First-principles data

Calculations on KRuO3 [R-3] with r²SCAN+rVV10 (remark: doubtful: it includes the strain energy of another functional's geometry) yield a ΔH<sub>f</sub> of -1.40 eV/atom.

With SevenNet-0 (machine-learned potential), we obtain for Co<sub>3</sub>Cu<sub>2</sub>In intermetallic [C2/m] a bulk modulus K of 148 GPa.